First-principles data

clinopyroxene magnesium metagermanate, (001) facet, 7.7 Å film | PBE+D3(BJ) (remark: doubtful: it includes the strain energy of another functional's geometry) | surface energy 1.55 J/m²
epsilon-Ag₃Sn, (100) facet, 7.2 Å film | DFT (PBEsol) (remark: doubtful) | density of states within about 0.2 eV of the Fermi level 0.304 states/eV per atom
Hf₂P₃I₃ (#6) | PBE+D3(BJ) | formation energy -0.58 eV per atom
HgZnTe2 (P-4m2), Bi substituting for Te, 5% Bi | DFT (PBE) | lattice constant a 4.515 Å | lattice constant c 6.484 Å | mean distance from the doped site to its 4 nearest neighbours 2.783 Å | change in volume per atom 0.165 %
CaCH2O3Cl (C2/m), La substituting for Ca, 1 in 4 | DFT (PBEsol) | net spin moment of the cell 1 μB | largest spin moment on one atom 0.113 μB
HfZr₃Se₈ (#164), nanosheet, 1 layer | PET-OMAD-S+D3(BJ) (machine-learned potential) | cleavage energy 0.74 J/m²
TiNbO4 (I-4m2) | DFT (PBEsol) (remark: doubtful) | density of states within about 0.4 eV of the Fermi level 0.520 states/eV per atom | spin polarisation near the Fermi level 50.59 %
Al₂TeSe, nanosheet | HSE06@PBE (remark: doubtful) | ionization potential 5.70 eV
Cd₂SSe (#156), neutral S vacancy, 36-atom cell, from the pure elements | PBE+D3(BJ) (remark: doubtful: it includes the strain energy of another functional's geometry) | formation energy 3.03 eV
NaCl-type lanthanum monoselenide, (001) facet, 9.2 Å film | DFT (PBEsol) (remark: doubtful: it includes the strain energy of another functional's geometry) | surface energy 0.58 J/m²
HfSi₄C₅ (#82), (100) facet, 7.1 Å film | r2SCANh (remark: doubtful: the step to a band edge, which was taken from another method's bands, may not hold here) | electron affinity 4.95 eV
indium bismuthide (InBi) (#129), (100) facet, 9.9 Å film | DFT (PBEsol) | computed band gap 0.00 eV
Zr2Sn2S5Se3 (Pm) | PET-OMAD-S+D3(BJ) (machine-learned potential) | formation energy -0.97 eV per atom
Al₅P₃As₂ (#44), (100) facet, 5.9 Å film | DFT (PBE) | ionization potential 5.43 eV
NbSnSeS3 (Pm), sheet, 2 layers | rVV10 | work function 5.63 eV
WMoSSe₃ (#156), neutral S on the W site, 24-atom cell | HSE06 hybrid DFT | computed gap between filled and empty levels 0.195 eV
K₄Mg₄Sb₃As (#107) | HSE06 hybrid DFT | computed band gap 1.96 eV
LaPtIn (P-62m), (10-10) surface, 13.4 Å film | r2SCAN+SOC | work function 2.93 eV
RhAl3 (Pm-3m), (111) surface, 4.4 Å film | WC (remark: doubtful: it includes the strain energy of another functional's geometry) | surface energy 0.96 J/m²
NiAl2 (I4/mmm), Ge substituting for Al, 1 in 18 | TPSS (remark: doubtful: it includes the strain energy of another functional's geometry) | substitution energy 0.75 eV
Ti₂N₂O (#36), (010) facet, 9.1 Å film | PW91 | ionization potential 4.39 eV
PtAgCu3 (R3m), neutral Ag-on-Pt antisite, 35-atom cell, from the pure elements | r2SCAN+SOC (remark: doubtful: it includes the strain energy of another functional's geometry) | formation energy 0.62 eV
Li2GeWO6 (R-3) | PET-OMAD-S (machine-learned potential) (remark: without LO-TO splitting) | highest zone-center phonon frequency 888 cm⁻¹
CdZnCl₄ (#10), nanosheet, 1 layer | PBE0@PBE | electron affinity 2.99 eV